Simulation summary

formula, symmetry, case, method, remark, result
(2×1) Si(100) with one chlorine atom chemisorbed on each atom of the surface dimers, -, "etch step (*Ge)(*Si)(*SiCl)SiCl + HCl(g) → (*Ge)(*SiCl)SiCl2 + *SiH (HCl breaking the Si-Si back bond; Ge in place of one of the site's Si neighbours), computational cell spanning 1.18 nm² in the surface plane", r2SCAN+rVV10, not checked against measurements, adsorption energy of the pre-reaction complex (negative if exothermic) -0.17 eV; reaction energy from separated reactants to product 0.09 eV
tungsten cluster (n = 6) on a bare alpha-phase MoO3(010) substrate, -, "lowest total energy among the structures sampled, no cluster-surface reaction", r2SCAN+rVV10, this method missed its lab check; an atom lies within the surface; may include a change of the surface itself; includes the cost of raising sunken adatoms to the surface; rests on an intact structure that is metastable against reacting with the surface, ΔE for detaching one adatom to infinite separation on the surface -1.68 eV
an isolated pair of neutral Mg and Mn atoms, -, "lowest electronic state found, relative to the separate atoms", scalar-relativistic CCSD(T), not checked against measurements, interaction energy at a separation of 0.15 Å 10315.9 eV; interaction energy at a separation of 0.2 Å 5878.5 eV; interaction energy at a separation of 0.25 Å 3708.7 eV; interaction energy at a separation of 0.3 Å 2523.1 eV; interaction energy at a separation of 0.35 Å 1714.0 eV; interaction energy at a separation of 0.4 Å 1185.1 eV
gaseous In(NH2), -, name: amidoindium, ωB97M-V//ωB97X-D3(BJ), not checked against measurements, IP_vert 8.65 eV; AIE 7.90 eV
4H-SiC, P63mc, "Te on Si's site next to a vacancy of Si, in the lowest form on its migration path", r2SCAN, not checked against measurements, "lowest principal value of the force dipole tensor at defect charge q = -2, Fermi level at the top of the valence band (positive when it dilates the crystal) -5.2 eV; intermediate principal value of the elastic dipole tensor (positive = expansive) for charge state -2, Fermi level at the VBM 9.6 eV; elastic dipole tensor, max. principal value (q = -2, E_F at VBM, > 0 for expansion) 19.7 eV"
"fluorinated (10-10)-oriented wurtzite ZnO, fluorine areal density 11.9×10¹⁴ cm⁻²", -, "reaction Zn(OiPr)* + F* → Zn vacancy + ZnF(OiPr)(g) at a top Zn atom (originally bonded to 4 F and 1 O), simulation cell with a 1.34 nm² cross-section parallel to the surface", ωB97M-V//r2SCAN+rVV10, "not checked against measurements; the surface is metastable, as it has a lower form", energy cost of releasing the etch product from the surface into the gas phase 3.31 eV
Cu (copper), #225, "decohesion at a (111) layer of aluminum atoms substituting for copper, 4.52 Al atoms/nm² (1 per 4 primitive surface cells), charge-neutral supercell, cleaved between atomic layers 2.06 Å apart", RPBE on rescaled r2SCAN geometries, the same calculation in r2SCAN missed its lab check, "relaxed ΔW_sep per Al atom (bulk-to-surface E_seg, negative if embrittling) -0.08 eV; relative change in relaxed work of separation with respect to the pure crystal -2.6 %"
hydrogenated amorphous silicon carbonitride (SiCN:H) with 21% H (modelled as Si46N32C26H28), -, "one CH4 molecule, at one cell's lowest site, centred 2.16 Å from the nearest atom of the undisturbed glass, closest contact H to H 1.79 Å, at rest", r2SCAN+rVV10, "the glass is a bond-switching model; for the intact gas, which may also react with the glass", 7th highest harmonic vibrational wavenumber of the guest in the rigid glass 1350 cm^-1; 8th highest harmonic vibrational wavenumber of the guest in the rigid glass 1330 cm^-1; 9th highest harmonic vibrational wavenumber of the guest in the rigid glass 1300 cm^-1; 10th highest harmonic vibrational wavenumber of the guest in the rigid glass 420 cm^-1; 11th highest harmonic vibrational wavenumber of the guest in the rigid glass 410 cm^-1; 12th highest harmonic vibrational wavenumber of the guest in the rigid glass 280 cm^-1
the 180° domain wall on (010) in polar orthorhombic (Pca21) HfO2, -, "with the tetragonal pattern reversed and the polar layers in register, which is locally Pbca, strained across the polar axis by 0% along a and +3% along b", r2SCAN+rVV10, not checked against measurements, "calculated E_g (of a single domain, on the supercell's k-mesh) 4.9 eV; calculated E_g (with the walls, on the supercell's k-mesh) 4.8 eV; ΔE_VBM relative to a single domain -0.01 eV; conduction band edge relative to a single domain's -0.13 eV"
SF4 on am-Al2O3 with a surface OH concentration of 7.2×10¹⁴ cm⁻², -, "coverage 0.90 per nm², reacted: split into SOF2 (with O from the surface, unbound), HF (with H from the surface, unbound) and F (on Al), 2 S-F bonds opened", rev-vdW-DF2//r2SCAN+rVV10, "not checked against measurements; one small patch, and a learned potential made the glass; the surface is metastable, as it has a lower form; other products may be lower", reactive adsorption energy E_ads vs. gas-phase adsorbate (more negative = stronger binding) -2.72 eV
TaN, P-6m2, "free-standing 1.88 nm thick (0001) film, 13 atomic layers, both faces Ta-terminated, 300 K, current along [11-20]", r2SCAN, "not checked against measurements; magnetic here, unlike the bulk, perhaps spuriously; functionals differ widely on its moments; another spin state competes", width-normalized ballistic conductance at ΔE_F = -0.2 eV 9.97 G₀/nm; width-normalized ballistic conductance at ΔE_F = -0.1 eV 8.14 G₀/nm; width-normalized ballistic conductance at ΔE_F = +0.1 eV 5.87 G₀/nm; width-normalized ballistic conductance at ΔE_F = +0.2 eV 5.32 G₀/nm
amorphous InGaZnO4 (cooled at 270 K/ps), -, "24 In atoms, defect-free, quenched sample 4", r2SCAN, not checked against measurements; a learned potential made the glass, mean initial-state ΔE_B(In 1s) for the 11 sites with In–O coordination number 5 (zero at the mean of all In sites) 0.02 eV; mean initial-state ΔE_B(In 1s) for the 12 sites with In–O coordination number 6 (zero at the mean of all In sites) -0.01 eV
TiN(111) with a complete O monolayer at the would-be N positions and 1/3 ML of H bound to O, -, "N atom (in C6H20N3Sn, which has no bond to the surface; bonded to 2 C and Sn) of reacted Sn(NMe2)4 (split into C6H20N3Sn (with H2 from the slab, with no bond to the surface) and C2H7N (with H from the slab, with no bond to the surface)), adsorbate coverage of 1.08 per nm²", RPBE ΔSCF on r2SCAN+rVV10 geometries, "not checked against measurements; an idealized termination; other products may be lower; the hole is probably overscreened in this small cell; a charge-transfer final state, so the main line may lie higher", "N 1s core-level shift (CLS) from N bonded to 2 C and one Sn in the isolated Sn(NMe2)4 molecule, aligned to the vacuum level by adding the adsorbate-free slab's work function -1.32 eV"
Li2AgAl, #216, -, PBEsol + Boltzmann transport with electron-phonon scattering, the same calculation in r2SCAN missed its lab check on Hall coefficients for a constant mean free path, "ordinary Hall effect (OHE) coefficient at 295 K (weak field, negative for electrons) 0.894 ×10⁻¹⁰ m³/C; phonon-limited μ_H(295 K) 14 cm² V⁻¹ s⁻¹"
gaseous Mn(EtCp)2, -, name: bis(ethylcyclopentadienyl)manganese, ωB97M-V//ωB97X-D3(BJ), not checked against measurements; the double hybrid and the other functionals disagree; a ground state's spin is unsure, adiabatic EA 0.36 eV
substrate-free 1L 2H-MoSe2 containing an intralayer Li interstitial, -, -, r2SCAN+rVV10, the same atoms are lower as another defect; not checked against measurements, "defect formation energy in the neutral charge state, with the Li chemical potential set by bcc Li 2.72 eV"
"Si(100)-(2×1), with one H on each dimer atom versus amorphous Si3N4 with 4.3 NH2 and 4.3 NH per nm²", -, "initial uptake of SiH2I2 with no inhibitor, p_precursor = 10 Pa", transition-state theory on optB88-vdW//r2SCAN+rVV10 (no better than guessing on published processes), "r2SCAN+rVV10 missed its lab check on sticking probabilities; first steps on ideal surfaces, not a film's selectivity; one patch of a glass that a learned potential made; the limits are for a further step that takes 1 s or no time; the slab has a lower form; this approach missed its lab check on selectivity; uptake on H-terminated Si is rough", "lower bound on log10 of the uptake rate on hydrogen-terminated silicon relative to Si3N4 at 250 °C -13.7; lower bound on log10 of the uptake rate on hydrogen-terminated silicon relative to Si3N4 at 400 °C -10.2; lower bound on log10 of the uptake rate on hydrogen-terminated silicon relative to Si3N4 at 550 °C -8.0; upper limit of the log10 uptake rate ratio, H-terminated Si vs. Si3N4, at 250 °C -11.7; upper limit of the log10 uptake rate ratio, H-terminated Si vs. Si3N4, at 400 °C -8.6; upper limit of the log10 uptake rate ratio, H-terminated Si vs. Si3N4, at 550 °C -6.6"
silylation channel of the gas-phase AlH(CH3)2 + SiH4 reaction leading to Al(SiH3)(CH3)2 + H2, -, -, r2SCAN-D4//ωB97X-D3(BJ), not checked against measurements, H(products) − H(reactants) at 298 K 4.0 kJ/mol
gas-phase dissociative ionization e⁻ + AlMe(OH)2 → AlMe(OH) + OH⁺ + 2 e⁻, -, -, ωB97M-V//ωB97X-D3(BJ), not checked against measurements, thermochemical threshold E_th(0 K) 18.57 eV
reaction 7 Al(CH3CH(CH2)CH3)3(g) + Ti(CH3)2Cp2(g) → Al3Ti(s) + 2 Al(CH3CH(CH2)CH3)2(CH3)(g) + 2 AlCp(g) + 17 CH3C(CH2)CH3(g) + 17/2 H2(g), -, -, r2SCAN+rVV10//rev-vdW-DF2, "this method missed its lab check, putting depositions too far uphill", "reaction energy (electronic) 15.70 eV; Gibbs reaction energy at 200 °C, all gases at 1 bar each -2.31 eV; Gibbs reaction energy at 300 °C, all gases at 1 bar each -5.52 eV; Gibbs reaction energy at 400 °C, all gases at 1 bar each -8.74 eV"
amorphous In-Zn mixed oxide with a molar In-to-Zn ratio of 5:1, -, "O atom (bonded to 2 In and 1 Zn at 1.89 to 2.08 Å), defect-free, melt-quenched sample 2", LAK on r2SCAN geometries, such values missed their lab check; a learned potential made the glass, ¹⁷O NMR quadrupolar coupling parameter C_Q -4.61 MHz
amorphous In-Zn mixed oxide with a molar In-to-Zn ratio of 2:1, -, "O atom (bonded to 3 In and 1 Zn at 2.03 to 2.16 Å), defect-free, melt-quenched sample 1", LAK on r2SCAN geometries, "such values missed their lab check; a learned potential made the glass; the sign means little, as η is near 1", ¹⁷O NMR quadrupolar coupling parameter C_Q -2.81 MHz
bare (101)-oriented anatase TiO2 substrate, -, "ordered monolayer of the amine C10H6F17N (R-NH2 → RNH2*, R = 1H,1H,2H,2H-perfluorodecyl), 2.07 molecules per square nanometre, with 2 in the computational cell", BEEF-vdW on rev-vdW-DF2 geometries, this kind of calculation missed its lab check; such changes were mostly too negative, coating-induced vacuum level shift without band bending -1.20 eV
Al (aluminum), #225, "decohesion at a (111) layer of titanium atoms substituting for aluminum, 3.63 Ti atoms/nm² (1 per 4 primitive surface cells), charge-neutral supercell, cleaved between atomic layers 2.30 Å apart", RPBE on rescaled r2SCAN geometries, not checked against measurements; may be of another magnetic state, ideal work of separation to form two relaxed surfaces 1.704 J/m²
CuP10, #2, -, optB88-vdW//rev-vdW-DF2, not checked against measurements, "formation free energy at 200 °C with harmonic phonons, referenced to solid Cu and black phosphorus -0.053 eV atom⁻¹; formation free energy at 300 °C with harmonic phonons, referenced to solid Cu and black phosphorus -0.052 eV atom⁻¹; formation free energy at 400 °C with harmonic phonons, referenced to solid Cu and black phosphorus -0.051 eV atom⁻¹"
a-SiO2 (4.1 Si-CH3/nm²), -, "etch step (*O)3Si(CH3) + HF(g) → (*O)2SiF(CH3) + *OH (HF breaking the Si-O back bond), scission of the 1.66 Å bond at the Si with starting bonds Si-O 1.61, 1.64, 1.66 Å and Si-C 1.84 Å, in-plane cell area 1.45 nm²", HSE06-D3(BJ)//r2SCAN+rVV10, may include the release of crowding strain; one patch of a glass that a learned potential made; one site of one small amorphous model, calculated bandgap of the thin slab with surface states in the adsorbed-product configuration 6.91 eV
the gas-phase dissociative electron attachment e⁻ + InF3(NCMe) → InF3⁻ + MeCN, -, NCMe: acetonitrile, B2GP-PLYP-D3(BJ)//ωB97X-D3(BJ), not checked against measurements, thermochemical threshold E_th(0 K) -1.32 eV
ZrO2:Sc (6.25 cat%) in the monoclinic P21/c phase with compensating V_O on 1.56% of sites, -, "coherent with the (001) plane of the polar phase at +3% biaxial strain, in its own most stable orientation, one SQS supercell (Zr30Sc2O63)", r2SCAN+rVV10, -, average Bader charge per Sc atom 2.12 e; average Bader charge per Zr atom 2.68 e; average Bader charge per O atom -1.34 e
the gas-phase dissociation ZnH(OEt) → Zn(OEt) + H, -, -, B2GP-PLYP-D3(BJ)//ωB97X-D3(BJ), not checked against measurements, ΔE_diss(0 K) 3.36 eV
"P42/nmc-phase Hf0.5Zr0.5O2 whose cation sites are 18.8% Yb and whose O sites are 4.69% vacant, the vacancies compensating the dopant", -, "zero stress, one Hf13Zr13Yb6O61 special quasirandom structure (SQS)", r2SCAN+rVV10, nearer to cubic than to tetragonal, effective number of nearest neighbors of Yb 7.5; average bond length of Yb 2.289 Å; effective number of nearest neighbors of Hf 6.7; average bond length of Hf 2.137 Å; effective number of nearest neighbors of Zr 6.9; average bond length of Zr 2.160 Å
"aqueous conversion of [Fe(C2O4)(H2O)4] (octahedral, quintet, ligand bound by 2 carboxyl O) to [Fe(C2O4)(H2O)5] (pentagonal bipyramidal, quintet, ligand bound by 2 carboxyl O)", -, "balanced by liquid water; ligand, in any protonation state: oxalate", ωB97M-V/SMD//B3LYP-D4 with no outer waters, not checked against measurements, change in standard Gibbs free energy at 25 °C 26.2 kJ/mol
two-atom system of uncharged Ar and Sc in free space, -, "ΔE = E_pair − ΣE_atom, lowest electronic state identified", scalar-relativistic r2SCAN, not checked against measurements, interaction energy at a separation of 1.8 Å 4.822 eV; interaction energy at a separation of 2 Å 2.264 eV; interaction energy at a separation of 2.2 Å 1.118 eV; interaction energy at a separation of 2.4 Å 0.611 eV; interaction energy at a separation of 2.6 Å 0.358 eV; interaction energy at a separation of 2.8 Å 0.228 eV